Computed values

According to r2SCAN+rVV10, the (01-12) surface of Cr2Ga (P-3m1) has a work function φ of 4.16 eV.